In3Ga5Sb8 (Pm) | r²SCAN | calculated gap between filled and empty levels: 0.000 eV
tetragonal Si2CGe(110) slab (I-42d, no. 122), 3.5-Å-thick slab | GGA-PBEsol | surface energy: 1.08 J/m²
ordered Sc0.5In0.5N, (11-20)-oriented film, t_film ≈ 8 Å, surface ∥ parent {110}_cubic | HSE | calculated smallest direct gap: 0.912 eV
TaMoS2Se2 (P3m1), Te substituting for Se (next to 3 Mo), 1 in 8 | GGA-PBE | density of states within about 0.4 eV of the Fermi level: 0.354 states/eV per atom
α-GeS, 2D slab, 2L | r²SCAN (remark: doubtful) | mean electron effective mass: 1.23 electron masses
tetragonal ordered Ge0.75Si0.25 (P-4m2, no. 115) | GGA-PBEsol | lattice constant a: 3.973 Å | lattice constant c: 5.618 Å
3R-WS2, 2D slab, 3L | r2SCAN+rVV10 (remark: doubtful) | electron affinity: 3.94 eV
trigonal ordered Sn0.25Ge0.75 (P3m1, no. 156) | GGA-PBEsol | density of states within about 0.2 eV of the Fermi level: 0.090 states/eV per atom
orthorhombic ordered Si0.5Sn0.25Ge0.25 (Pmm2, no. 25), In substitutional on Si (In_Si) (next to 4 Sn), 1 out of 12 | r²SCAN | substitution energy: 0.57 eV
hexagonal GaSc6Te2 (P-62m, no. 189), neutral missing Te atom (v_Te), supercell size: 27 atoms, reference: pure elements | GGA-PBEsol | formation energy: 4.27 eV
rhombohedral NbNa2SbO6 (R3, no. 146) | DFT-LDA | volume: 12.6 Å³ per atom
monoclinic CuNi(100) slab (C2/m, no. 12), 4.0-Å-thick slab | GGA-PBEsol | density of states within about 0.2 eV of the Fermi level: 1.225 states/eV per atom | spin polarisation near the Fermi level: -47.59 % | largest spin moment on one atom: 0.287 μB
alpha-Ga2O3(0001) slab, 6.8-Å-thick slab | PBE+D3(BJ) | ionization potential: 7.09 eV
GeAsSe, sheet | HSE | calculated widest gap near the Fermi level: 2.819 eV | calculated gap between filled and empty levels: 2.819 eV
monoclinic HfMgSi2O7 (C2, no. 5), Al substitutional on Mg (Al_Mg), 1 out of 4 | MACE-MPA-0 (machine-learned potential) | substitution energy: 0.73 eV
Al2PSb (P3m1), (11-20) surface, 10.2 Å film | HSE06@PBE | calculated smallest direct gap: 1.853 eV